Calculated properties

## calcium indium oxide (Fd-3m, #227)
PET-MAD-S 1.6 (machine-learned potential) results
polycrystalline longitudinal sound velocity: 5.850 km s⁻¹
aggregate shear-wave velocity V_S: 2.736 km s⁻¹
θ_D^el: 378.4 K

## GaAl2InAs2PSb (Pm, #6)
PBEsol results
polycrystalline longitudinal sound velocity: 4.876 km s⁻¹
aggregate shear-wave velocity V_S: 2.714 km s⁻¹
θ_D^el: 308.1 K